{"formula": "GaAl3AsP2Bi", "sg": "Cm", "xc": "LDA", "formation energy [eV/atom]": -0.28}
{"formula": "Ti6In2N", "sg": "P4/mmm", "xc": "PET-OMAD-S (machine-learned potential)", "formation energy [eV/atom]": -0.64}
{"formula": "BaMg2Ag2Ga2", "sg": "R-3m", "xc": "BLYP", "remark": "doubtful: it includes the strain energy of another functional's geometry", "formation energy [eV/atom]": -0.33}
{"formula": "Ru8SiGe3", "sg": "Pm", "xc": "r²SCAN", "formation energy [eV/atom]": -0.16}
{"formula": "Mg3Au2In", "sg": "P4/mmm", "xc": "LDA", "remark": "doubtful: it includes the strain energy of another functional's geometry", "formation energy [eV/atom]": -0.48}
{"formula": "Mg3Au2In2Ge2", "sg": "Cm", "xc": "PBEsol", "formation energy [eV/atom]": -0.23}
{"formula": "ZrInAl2", "sg": "I-4m2", "xc": "PET-MAD-S 1.6 (machine-learned potential)", "formation energy [eV/atom]": -0.42}
{"formula": "Pd8CdAu7Bi2", "sg": "Cm", "xc": "PBEsol", "formation energy [eV/atom]": -0.15}
{"formula": "MoReSe4", "sg": "Cm", "xc": "r²SCAN", "remark": "doubtful: it includes the strain energy of another functional's geometry", "formation energy [eV/atom]": -0.45}
{"formula": "CdZn2O3", "sg": "Cc", "xc": "r2SCAN+D4", "formation energy [eV/atom]": -1.49}
{"formula": "BaZrPd2Sb2", "sg": "P-3m1", "xc": "HSE06", "remark": "doubtful: it includes the strain energy of another functional's geometry", "formation energy [eV/atom]": -1.09}
{"formula": "Ba2CaMg3", "sg": "P4/mmm", "xc": "HSE06", "formation energy [eV/atom]": -0.06}